## Mo(110) surface with a 1/2 ML (2×1) oxygen overlayer in threefold sites, surface Mo atom (bonded to H, O and 10 Mo; 1.1 Å below the adsorbate-free surface's top heavy atom) beside intact adsorbed SiH4, surface coverage 0.89 nm⁻²
PBEsol ΔSCF on r2SCAN+rVV10 geometries results
remark: its lab check passed, but had no case like this; at best metastable, as a reacted form is lower
Mo 3d5/2 core-level binding energy (CLBE, Fermi-level reference, aligned to one measured peak): 228.00 eV
ΔEB(Mo 3d5/2) relative to the substrate line: 0.11 eV